Calculated properties

## GaAl7N8 (space group Cm), Ir on Al's site, an ordered alloy, on the 4b site with 4 N neighbours at a mean 1.89 Å
r2SCAN results
remark: this charge state isn't settled
Bader charge on Ir for defect charge state q = -2: -0.02 e

## AlSb (space group F-43m), Ir on Al's site
r2SCAN+rVV10 results
remark: this charge state isn't settled
Bader charge on Ir for defect charge state q = -2: -0.77 e

## rhombohedral Sb2Te3 (space group R-3m), Ir on Sb's site
r2SCAN+rVV10 results
Bader charge on Ir for defect charge state q = 0: -0.23 e

## rhombohedral barium titanate, iridium substitutional on titanium
r2SCAN results
Bader charge on Ir for defect charge state q = +5: 2.53 e
Bader charge on Ir for defect charge state q = +4: 2.45 e
Bader charge on Ir for defect charge state q = +3: 2.35 e
Bader charge on Ir for defect charge state q = +2: 2.22 e
Bader charge on Ir for defect charge state q = +1: 2.00 e
Bader charge on Ir for defect charge state q = 0: 1.77 e